Simulation summary

r²SCAN+rVV10 predicts that the (010) Th₅AuSiAs₃ surface in Imm2, No. 44 has a surface energy γ of 1.11 J/m².